Calculated properties

| formula | space group | case | method | remark | electron-phonon coupling constant λ | electron mean free path at 300 K [nm] | observed |
|---|---|---|---|---|---|---|---|
| cubic TaC | - | +0.8% biaxial strain in the (110) plane | r²SCAN | doubtful | 1.044 | 3.341 | unstrained TaC (Fm-3m): electron–phonon coupling constant 0.62 |
| Zr6InSi | #200 | - | r²SCAN | doubtful | 1.105 | 1.165 | - |
| Nb2CN | #36 | - | r²SCAN | - | 0.460 | 5.080 | - |
| Y2PdZnAl4 | Amm2 | - | r²SCAN | - | 0.304 | 7.567 | - |